At the scalar-relativistic Hartree-Fock level, the Rh–Xe pair (neutral atoms, isolated) (lowest electronic state found, relative to the separated-atom limit) (remark: not checked against measurements) shows an E_int at R = 0.8 Å of 687.6 eV, an E_int at R = 0.9 Å of 439.5 eV, an E_int at R = 1 Å of 285.8 eV, an E_int at R = 1.1 Å of 184.5 eV, an E_int at R = 1.2 Å of 120.0 eV and an E_int at R = 1.3 Å of 79.22 eV.

According to dielectric-dependent r²SCAN hybrid on r²SCAN geometries, the 30° partial dislocation of Shockley type in AlAs (aluminum arsenide) (#216) (Burgers vector 1/6⟨112⟩, line along ⟨110⟩, glide plane (111), core structure: glide set, with its core atoms paired along the line, dipole array with cores 19 Å apart) (remark: the same calculation in HSE06 missed its lab check) has an E_HOMO − E_VBM(bulk) over both dislocation cores, with bulk Eg = 2.35 eV of 0.71 eV and an energy of the lowest empty state with respect to the top of the bulk valence band, taken over both cores, at a bulk energy gap of 2.35 eV of 1.96 eV.

At the ωB97M-V//ωB97X-D3(BJ) level, gaseous CFCCF (remark: not checked against measurements; a ground state's spin is unsure) shows an EA_adiab of 1.62 eV.

At the r2SCAN level, an O atom (bonded to 3 In and 1 Zn; 2.88 Å from the defect) at an O vacancy holding one H (charge +1; as H on metal; the missing O was bonded to 2 In and 2 Ga; nearest metals Ga at 1.8 Å, Ga at 2.1 Å, In at 2.5 Å, In at 2.5 Å and Zn at 3.2 Å) in amorphous indium gallium zinc oxide with an atomic ratio of In:Ga:Zn = 4:2:3 (remark: such values missed their lab check; a learned potential made the glass) shows a ¹⁷O quadrupolar coupling constant C_Q of -2.06 MHz and an EFG asymmetry parameter η of 0.35.